DFT results

compound & space group & system & observed & functional & remark & result \\
\hline
ordered MgS$_{0.5}$Te$_{0.5}$ & P-4m2, No. 115 & - & - & PW91 & - & lowest q = 0 optical phonon frequency ν$_{opt}$ (minus sign if imaginary) 78.47 cm-1 \\
ordered Mg$_{0.25}$Cd$_{0.75}$S$_{0.75}$Se$_{0.25}$ & R3m, No. 160 & - & - & PET-OMat-S (machine-learned potential) & - & lowest q = 0 optical phonon frequency ν$_{opt}$ (minus sign if imaginary) 31.30 cm-1 \\
ordered Ta$_{0.5}$Nb$_{0.5}$Ru$_3$ & P4/mmm, No. 123 & - & - & PBEsol & - & lowest q = 0 optical phonon frequency ν$_{opt}$ (minus sign if imaginary) 112.2 cm-1 \\
Ba$_3$TaRu$_2$O$_9$ (barium tantalum ruthenium oxide) & P4/mmm, No. 123 & - & - & SevenNet-l3i5 (machine-learned potential) & not the ground state & lowest q = 0 optical phonon frequency ν$_{opt}$ (minus sign if imaginary) 62.66 cm-1 \\
NaBiO$_2$ (sodium bismuth oxide) & R-3m, No. 166 & - & - & MACE-MPA-0 (machine-learned potential) & - & lowest q = 0 optical phonon frequency ν$_{opt}$ (minus sign if imaginary) -46.83 cm-1 \\
2H-tin(IV) sulfide & - & +1% biaxial strain in the (0001) plane & - & PBEsol+D3(BJ) & - & lowest q = 0 optical phonon frequency ν$_{opt}$ (minus sign if imaginary) 207.6 cm-1 \\
h-boron nitride & P6$_3$/mmc, No. 194 & -1.6% uniaxial strain along [11-20] & - & GFN1-xTB (tight binding) & - & lowest q = 0 optical phonon frequency ν$_{opt}$ (minus sign if imaginary) 18.66 cm-1 \\
omega-phase titanium & - & +0.8% biaxial strain in the (11-20) plane & - & GFN1-xTB (tight binding) & - & lowest q = 0 optical phonon frequency ν$_{opt}$ (minus sign if imaginary) -28.70 cm-1 \\
B$_4$PAsSb$_2$ & P3m1, No. 156 & - & - & r2SCAN & - & lowest q = 0 optical phonon frequency ν$_{opt}$ (minus sign if imaginary) 83.80 cm-1 \\
MgHgSeTe & R3m & -3% uniaxial strain along [1-100] & - & PBEsol & - & lowest q = 0 optical phonon frequency ν$_{opt}$ (minus sign if imaginary) 27.59 cm-1 \\
CsCl-type potassium iodide & - & +2.4% biaxial strain in the (110) plane & unstrained KI (Fm-3m): electronic permittivity 2.68 (298 K); unstrained KI (cubic, Fm-3m): refractive index 1.667 (at 589 nm) & PBE & - & lowest q = 0 optical phonon frequency ν$_{opt}$ (minus sign if imaginary) 44.87 cm-1; average electronic part of the relative permittivity 3.173; polarization-averaged long-wavelength refractive index 1.781 \\
NbMoSe$_2$S$_2$ & P-6m2, No. 187 & - & - & GFN1-xTB (tight binding) & - & lowest q = 0 optical phonon frequency ν$_{opt}$ (minus sign if imaginary) 10.33 cm-1 \\
L10 PtPd & - & - & - & PET-OMat-S (machine-learned potential) & - & lowest q = 0 optical phonon frequency ν$_{opt}$ (minus sign if imaginary) 137.8 cm-1 \\
ordered AlP$_{0.5}$As$_{0.5}$ & R3m, No. 160 & - & - & PBEsol & - & lowest q = 0 optical phonon frequency ν$_{opt}$ (minus sign if imaginary) 85.22 cm-1; average electronic part of the relative permittivity 8.899; polarization-averaged long-wavelength refractive index 2.983; optical birefringence (extraordinary minus ordinary) 0.000 \\
Ir2P & Fm-3m & - & - & optB86b-vdW & - & lowest q = 0 optical phonon frequency ν$_{opt}$ (minus sign if imaginary) 180.0 cm-1 \\
RuVSi$_4$ (ruthenium vanadium silicide) & P4/mmm, No. 123 & - & - & PBEsol & - & lowest q = 0 optical phonon frequency ν$_{opt}$ (minus sign if imaginary) 188.7 cm-1 \\